Tl6SBr4 [P4/mnc] by HSE06 => calculated minimum vertical gap between the valence and conduction bands 2.09 eV